Task: estimate the GGA-PBE result for cubic PbCsBr3 (shear strain of +0.75% between the [001] and [110] directions).
Answer: effective mass of electrons 0.23 m₀

Task: estimate the GFN1-xTB (tight binding) result for monoclinic SnSi5C6 (space group Cm) ((001) in-plane biaxial strain of -3%, no out-of-plane cell relaxation) (remark: doubtful).
Answer: effective mass of electrons 0.41 m₀

Task: estimate the DFT-LDA result for CdMnSe2 (space group Cm) (+0.8% biaxial strain in the (010) plane).
Answer: effective mass of electrons 0.14 m₀

Q: What does GGA-PBEsol give for tetragonal TiZrPb2O6 (space group I4/m) (remark: doubtful)?
A: The effective mass of electrons is 0.79 m₀.

Task: estimate the GGA-PBEsol result for monoclinic ordered Si2.5Ge0.5N4 (space group Cc) (-0.8% axial strain in the [100] direction).
Answer: effective mass of electrons 0.51 m₀

Q: What does rev-vdW-DF2 give for monoclinic ordered HfS0.25Se1.75 (space group Cm) (+2.4% biaxial strain parallel to (100)) (remark: doubtful)?
A: The effective mass of electrons is 0.55 m₀.

Task: estimate the GGA-PBEsol result for orthorhombic ordered Sn0.5Si0.5O2 (space group C222_1).
Answer: effective mass of electrons 0.54 m₀

Task: estimate the GGA-PBE result for orthorhombic NbYO4 (space group Cmmm) (under an applied pressure of 6 GPa).
Answer: effective mass of electrons 0.85 m₀

Q: What does PBE+D3 give for rhombohedral CdK4As2 (space group R-3m)?
A: The effective mass of electrons is 0.23 m₀.

Task: estimate the GGA-PBE result for RbLiTa2O6 (space group Amm2) (-3% biaxial strain in the (001) plane).
Answer: effective mass of electrons 0.52 m₀

Q: What does mBJ give for monoclinic Al2GaScN4 (space group Pm) (+1.6% biaxial strain parallel to (001))?
A: The effective mass of electrons is 0.36 m₀.

Q: What does GGA-PBE give for triclinic MoTe4Br (space group P-1) (under an applied pressure of 1 GPa)?
A: The effective mass of electrons is 0.39 m₀.

Task: estimate the GLLB-SC result for monoclinic ordered Ge1.5Si1.5N4 (space group C2) (+2.4% axial strain in the [001] direction).
Answer: effective mass of electrons 0.35 m₀

Task: estimate the PBE+D3 result for hexagonal SiO2 (space group P6_222) (+0.5% axial strain in the [0001] direction).
Answer: effective mass of electrons 0.53 m₀
When SiO2 (amorphous) is measured, the electron mass is 0.5 m_e (film, tunnelling effective mass, thermally grown thin oxide, Fowler-Nordheim tunnelling).

Q: What does PBE+D3(BJ) give for trigonal ordered GaSe0.5S0.5 (space group P3m1) (-4.5% biaxial strain parallel to (0001))?
A: The effective mass of electrons is 0.48 m₀.

Task: estimate the rev-vdW-DF2 result for orthorhombic TaBiSn2O6 (space group Pmm2).
Answer: effective mass of electrons 0.60 m₀

Task: estimate the r²SCAN result for Rb4Pd3Ni3S8 (space group C2).
Answer: effective mass of electrons 1.05 m₀

Q: What does vdW-DF-cx give for hexagonal ordered Ge0.5Si0.5C (space group P-6m2) (+1% strain along the [0001] axis, no transverse cell relaxation)?
A: The effective mass of electrons is 0.40 m₀.

Task: estimate the GGA-PBEsol result for Ga5P2As2Sb (space group I-4m2) (+3.6% biaxial strain in the (001) plane) (remark: doubtful: the gap is so narrow that the bands may be inverted).
Answer: effective mass of electrons 0.03 m₀

Q: What does GGA-PBEsol give for InAlO3 (space group R3m)?
A: The effective mass of electrons is 0.26 m₀.

Task: estimate the GGA-PBEsol result for YTaO4 (space group Cmmm) (remark: doubtful).
Answer: effective mass of electrons 0.85 m₀

Q: What does GGA-PBEsol give for cubic SnK2Cl6 (space group Fm-3m)?
A: The effective mass of electrons is 0.44 m₀.

Q: What does GGA-PBE give for orthorhombic GeSi11 (space group Pmm2) (remark: doubtful)?
A: The effective mass of electrons is 0.27 m₀.

Task: estimate the GGA-PBEsol result for orthorhombic TiSnSrBaO6 (space group Pmmm) (+1.5% axial strain in the [001] direction).
Answer: effective mass of electrons 0.40 m₀